Computed values

Calculations on an O atom (bonded to 3 Ga; 2.78 Å from the defect) at an O vacancy holding one H (charge -1; as H on metal; the missing O was bonded to 3 Ga; nearest metals Ga at 1.5 Å, Ga at 1.7 Å, Ga at 1.9 Å, Ga at 3.3 Å and Ga at 3.5 Å) in amorphous Ga-Zn mixed oxide with a molar Ga-to-Zn ratio of 5:1 with HSE06 on r2SCAN geometries (remark: such values missed their lab check; a learned potential made the glass; metals trap two of the electrons, and in HSE06 such forms are almost never as stable as charge +1) yield a quadrupole coupling C_Q of ¹⁷O of 5.15 MHz.

With r2SCAN meta-GGA, we obtain for diffusion of the Si self-interstitial along the (111) twin boundary in MnP-type NiSi (remark: not checked against measurements; the defect's lowest form includes an antisite, and might come apart) a migration barrier in the easiest direction minus the bulk's of 0.46 eV and a migration barrier in the easiest direction minus the bulk's, plus the segregation energy of -1.55 eV.

With PBEsol at r2SCAN's lattice, we obtain for F on O's site next to P on Si's site in alpha-quartz SiO2 (P3221) (charge 0, C1 symmetry, local vibrational mode: the highest of 3, mostly of atoms other than the defect's P and F, in a phonon gap) (remark: its lab check passed, but had no case like this) a harmonic wavenumber of 938 cm-1.

With r2SCAN + harmonic transition-state theory, we obtain for an O vacancy near the interface of SiO2 on Si(001) (1.3 Å into the amorphous SiO2 from interface 1, total charge +1, reaction: Si-H-Si → Si-Si + H on a nearby anion) (remark: one path at one site in one model; the products have a lower arrangement; only H's modes are counted; no tunnelling; not checked against measurements) a kinetic isotope effect on the reverse rate, hydrogen over deuterium (at 125 °C) of 4.2 and a kinetic isotope effect on the reverse rate, hydrogen over deuterium (at 400 °C) of 2.5.

Calculations on NH3 on CH2CHCH2-precovered Rh(111) (3.0 CH2CHCH2/nm²) (1.01 nm² cell) with r2SCAN+rVV10//rev-vdW-DF2 (remark: the same calculation in rev-vdW-DF2 missed its lab check on clean surfaces; the slab's lower magnetic state isn't used) yield an adsorption energy (negative if bound) of -0.94 eV and a change in adsorption energy from the clean surface (positive if weaker) of 0.32 eV.

With PBEsol on HSE06 geometries, we obtain for a nearest-neighbor S(Si)–C(i) pair in silicon (charge +1, spin 1/2, about Cs symmetry, nucleus: Si with 1 C at 1.89 Å and 3 Si at 2.35 to 2.43 Å, 1.89 Å from the atom with the most spin) (remark: another electronic state than HSE06's) a net spin on the atom (in its Voronoi cell) of 0.011 electrons.

With HSE06 on r2SCAN geometries, we obtain for an O atom (bonded to 2 In and 2 Zn at 2.04 to 2.13 Å) (the higher in coupling of 2 such) in amorphous In-Zn mixed oxide with a molar In-to-Zn ratio of 1:2 (defect-free, quenched sample 2) (remark: such values missed their lab check; a learned potential made the glass) a quadrupole coupling C_Q of ¹⁷O of 3.04 MHz.

Calculations on the gas-phase dissociative ionization e⁻ + AlMe(AsH3) → Al(AsH3) + CH3⁺ + 2 e⁻ with ωB97M-V//ωB97X-D3(BJ) (remark: not checked against measurements) yield a thermochemical threshold energy at 0 K of 12.77 eV.

Calculations on an ordered monolayer of the alkyne C10H18 (Ge-H* + R-C≡CH → Ge-CH=CHR*, R = octyl) on Ge(100)-(2×1), with one H on each dimer atom (3.13 molecules per nm², 1 per cell) with r2SCAN+rVV10 on rev-vdW-DF2 geometries (remark: not checked against measurements) yield a reaction energy per molecule (from the uncoated surface and the gas, negative if favourable) of -2.61 eV.

Calculations on the gas-phase negative-ion formation process SeS + e⁻ → S⁻ + Se with ωB97M-V//ωB97X-D3(BJ) (remark: not checked against measurements) yield a thermochemical threshold energy at 0 K of 1.63 eV.

With r2SCAN+rVV10, we obtain for one Mn atom on a free-standing octahedral (1T) SnS2 monolayer missing one S atom from its upper face (at its deepest site) (remark: a lower state that displaces an atom of the sheet isn't counted) a height above the sheet's mid-plane of -0.69 Å, a Bader charge of Mn of 1.19 e, a Hirshfeld moment of Mn of 4.34 μB, a net spin moment of 5 μB and a shortest Mn-S distance of 2.37 Å.

With r2SCAN+rVV10, we obtain for one Cu atom on free-standing graphene with a six-atom hole (one ring) whose 6 rim atoms each carry one H (where it lands, in a periodic sheet of 72 atoms) a work function (on the atom's side) of 4.16 eV.

With harmonic transition-state theory on optB88-vdW//rev-vdW-DF2, we obtain for scission of surface-bound CH3C(C)(CH3)NH2 into surface-bound CH3C(C)CH3 and NH2 on Ru(0001) (remark: the same calculation in rev-vdW-DF2 missed its lab check on barriers) a log10 of the forward rate constant in s⁻¹ (200 °C) of 4.1, a log10 of the forward rate constant in s⁻¹ (300 °C) of 5.8, a log10 of the forward rate constant in s⁻¹ (400 °C) of 7.0 and a log10 of the backward rate constant in s⁻¹ (300 °C, per site at unit coverages) of 1.0.

With r2SCAN+rVV10, we obtain for trimethyl(pyrrolidino)silane adsorbed on 4H-SiC(0001), with one OH on each top Si atom (coverage 1.02 per nm², intact) (remark: an idealized termination) a net Bader charge on the adsorbate of 0.05 e and a vacuum level shift on adsorption of -0.42 eV.

Calculations on ZnEt2 adsorbed on bare β-Mo2N(001) (coverage 0.69 per nm², intact) with rev-vdW-DF2 (remark: the same calculation in r2SCAN+rVV10 missed its lab check; the surface is metastable, as it has a lower form; at best metastable, as a reacted form is lower in r2SCAN+rVV10) yield an adsorption energy (negative if bound) of -1.98 eV.

Calculations on a nearest-neighbor La(Hf)–Va(O) pair in m-hafnium oxide (charge +2, spin 1/2, on the O site with 3 Hf at a mean 2.08 Å, about C1 symmetry, nucleus: La with 8 O at 2.22 to 3.26 Å, part of the defect, 3.26 Å from the atom with the most spin) with HSE06 hybrid DFT (remark: the isotropic part lacks core polarization) yield an isotropic ¹³⁹La hyperfine coupling a of -8.07 MHz and an axial ¹³⁹La hyperfine coupling b (A∥ = a + 2b) of 0.79 MHz.

With rev-vdW-DF2, we obtain for CH2CHCH2O* + O* → CH2CHCHO* + OH* on Cu(111) a C-H distance in the transition state (breaking bond) of 1.30 Å, a H-O distance in the transition state (forming bond) of 1.33 Å, a magnitude of the transition state's imaginary frequency (rigid slab) of 1159 cm-1, a net Bader charge on the adsorbate in the transition state of -1.35 e and a zero-point correction to the forward barrier of -0.17 eV.

With LDA on r2SCAN+rVV10 geometries, we obtain for a freestanding (110)-oriented ZrO2 thin film 8 cation layers thick, cut from the ferroelectric orthorhombic Pca2_1 phase (polar axis c, with 5 H2O taken up on each face per 37 Å² cell) (remark: the same calculation in r2SCAN+rVV10 missed its lab check) a surface energy (mean of both faces, relative to the crystal and free H2O at 0 K) of -1.58 J/m2 and an energy change from the bare film (per H2O taken up, negative if favorable) of -1.534 eV.

Calculations on vacancy-containing HfO2, antipolar o-phase (Pbca), 3.12% of O lattice sites unoccupied without compensation (clamped to the polar phase's (111) plane at -2% biaxial strain, in its own lowest orientation, Hf32O62 cell) with DFT (PBEsol) (remark: not checked against measurements) yield a shortest edge of the pseudocubic cell of 4.956 Å, a middle edge of the pseudocubic cell of 4.988 Å and a longest edge of the pseudocubic cell of 5.181 Å.

Calculations on the point defect S(As) in aluminum arsenide (charge +1, no free-carrier scattering, 1e20 defects/cm³, 300 K, relaxation-time approximation) with HSE06 (partly with r2SCAN force constants) + T-matrix and Boltzmann transport (remark: the same calculation in r2SCAN missed its lab check on dopants that give free carriers; the defect's scattering is probably a little low) yield a phonon frequency (below which 50% of the heat is carried) of 2.0 THz and a phonon mean free path (below which 50% of the heat is carried) of 390 nm.

Calculations on the gas-phase reaction Rh(thd)(C2H4)2 → Rh(C2H4)2 + thd (thd: 2,2,6,6-tetramethyl-3,5-heptanedionato) with a collision-limit estimate on r2SCAN-D4//PBE0-D3(BJ) (remark: not checked against measurements) yield a log10 of an upper bound on the high-pressure rate constant in s⁻¹ (200 °C) of -20.1, a log10 of an upper bound on the high-pressure rate constant in s⁻¹ (300 °C) of -12.7 and a log10 of an upper bound on the high-pressure rate constant in s⁻¹ (400 °C) of -7.6.

Calculations on an O atom (bonded to 2 In, 1 Ga and 1 Zn; 3.04 Å from the defect) at an O vacancy (charge 0; the missing O was bonded to 3 In and 1 Ga; nearest metals Ga at 1.6 Å, In at 1.9 Å, In at 2.4 Å, In at 2.4 Å and Ga at 3.5 Å) in amorphous indium gallium zinc oxide with an atomic ratio of In:Ga:Zn = 2:1:2 with r2SCAN meta-GGA (remark: such values missed their lab check; a learned potential made the glass) yield a quadrupole coupling C_Q of ¹⁷O of 2.91 MHz and a field-gradient asymmetry η of 0.41.

Calculations on N on O's site in rutile GeO2 (P42/mnm) (charge 0, spin 1/2, about C2v symmetry, nucleus: Ge with 6 O at 1.88 to 1.91 Å, 4.35 Å from the atom with the most spin) with r2SCAN on HSE06 geometries yield a quadrupole coupling eQVzz/h of ⁷³Ge of 12.8 MHz and a net spin on the atom (in its Voronoi cell) of -0.001 electrons.

Calculations on a Ga atom (with a share of the trapped electrons; neighbours O at 1.96, 1.96 and 1.96 Å; nearest metal In at 2.67 Å; 1.53 Å from the defect) at an O vacancy holding one H (charge -1; as H on metal; the missing O was bonded to 1 In and 2 Ga; nearest metals Ga at 1.5 Å, In at 1.6 Å, Ga at 2.3 Å, Ga at 3.3 Å and Zn at 3.6 Å) in amorphous indium gallium zinc oxide with an atomic ratio of In:Ga:Zn = 1:4:1 with LAK on r2SCAN geometries (remark: such values missed their lab check; a learned potential made the glass; metals trap two of the electrons, and in HSE06 such forms are almost never as stable as charge +1) yield a quadrupole coupling C_Q of ⁷¹Ga of -18.6 MHz and a field-gradient asymmetry η of 0.28.

Calculations on a 4-atom Zn cluster on bare α-Al2O3(0001) (unreacted with the surface) with r2SCAN+rVV10 (remark: this method missed its lab check; the flat form isn't level) yield an energy of the heaped or upright form less the flat-lying form of -0.07 eV.

Calculations on an O atom (neighbours Ga at 1.83 Å (which has 3 O), Zn at 1.94 Å (4 O), Zn at 1.98 Å (4 O); 2.82 Å from the defect) at an O vacancy holding one H (charge 0; as H on metal; the missing O was bonded to 2 Ga and 1 Zn; nearest metals Zn at 1.8 Å, Ga at 1.9 Å, Ga at 2.1 Å, Zn at 3.4 Å and Ga at 3.5 Å) in amorphous Ga-Zn mixed oxide with a molar Ga-to-Zn ratio of 1:1 with r2SCAN meta-GGA (remark: a learned potential made the glass; this form is never the stable one in HSE06) yield a net s spin on the atom (in its PAW sphere) of 0.004 electrons and a net p spin on the atom (in its PAW sphere) of 0.053 electrons.

With rev-vdW-DF2//r2SCAN+rVV10, we obtain for the reaction HfBr2* + F* + HBr(g) → HfBr3* + HF(g) at a top Hf atom (originally bonded to 6 F) on non-crystalline HfOF2 (1.39 nm² cell) (remark: not checked against measurements; a state may be metastable; one site of one small amorphous model) a reaction energy of the ligand's uptake of 0.44 eV.

Calculations on a 3-atom Ir cluster on bare TaC(100) (lowest form found, unreacted with the surface) with DFT (PBEsol) (remark: the same calculation in r2SCAN+rVV10 missed its lab check) yield a binding energy per atom against isolated adatoms (positive if bound) of 0.75 eV, an energy to detach one atom as an isolated adatom of 1.12 eV, an energy per atom relative to the bulk metal of 1.17 eV and a binding energy per atom against free atoms (positive if bound) of 7.21 eV.

With DFT-LDA, we obtain for wurtzite GaN with Mg on 8.33% of the cation sites and Ti on 8.33% of the cation sites (stress-free, one quasi-random Ga40Mg4Ti4N48 cell) (remark: the same calculation in r2SCAN+rVV10 missed its lab check) an optical permittivity perpendicular to c of 5.96 and an optical permittivity along c of 6.25.

Calculations on a C atom (in CH3; bonded to 3 H, and to Ir of the surface) of reacted ZnMe2 (split into CH3Zn (on Ir) and CH3 (on Ir)) on bare (111)-oriented iridium surface (coverage 0.98 per nm²) with r2SCAN ΔSCF on r2SCAN+rVV10 geometries (remark: its lab check passed, but had no case like this; other products may be lower) yield a core-level C 1s binding energy (from the Fermi level, calibrated to one measured line) of 282.57 eV.

Calculations on Ta single atom on suspended monolayer h-BN with a single V_B defect (where it lands, in a periodic sheet of 71 atoms) with r2SCAN+rVV10 yield a highest filled level relative to the vacuum (on the atom's side) of -3.31 eV and a lowest empty level relative to the vacuum (on the atom's side) of -2.60 eV.

With HSE06 ΔSCF on r2SCAN geometries, we obtain for the point defect Hf(Ga) in monoclinic IGZO (P2/m, #10) (Ga and Zn ordered in rows, charge +1, atom: O with 1 Ga at 1.90 Å, 1 Hf at 1.99 Å and 2 Zn at 2.01 to 2.44 Å, 2.0 Å from the defect) (remark: such values missed their lab check) a core-level O 1s binding-energy shift (relative to the same site in the perfect crystal) of 0.56 eV and a core-level O 1s binding-energy shift (relative to the mean over O's sites in the perfect crystal) of 0.83 eV.